Simulation summary

According to DFT-PBEsol, ordered Sn0.6Si0.2Ge0.2 [Pm, No. 6] has an energy of mixing from Sn3Ge2 and Sn3Si2 in the Cm structure of 2.577 meV/atom.